{"formula": "B₂H₆ on p(2×2)-O/Ir(111), 0.25 ML O in fcc hollows", "case": "intact molecule, surface coverage 0.98 nm^-2", "xc": "rev-vdW-DF2", "remark": "at best metastable, as a reacted form is lower in r2SCAN+rVV10", "shortest bond from adsorbate H to surface Ir [Å]": 1.64}